PBEsol predicts that InAlCo2Zr12Sb2 (#174) has a density of states N(E) averaged over approximately E_F ± 0.4 eV of 0.954 states/eV per atom and a mixing enthalpy with respect to P-62m Zr6CoAlSb and P-62m Zr6CoInSb of 1.155 meV per atom. AM05 predicts that the (110) facet of ordered InTe0.5Se0.5 (#123) (15.3 Å slab) has a calculated band gap E_g of 0.00 eV. vdW-DF-cx predicts that the (100) facet of VTiO4 (#113) (6.8 Å slab) has a workfunction of 5.22 eV. r2SCAN predicts that the (110) facet of AlCuRhNi (#25) (6.4 Å slab) has a workfunction of 4.88 eV.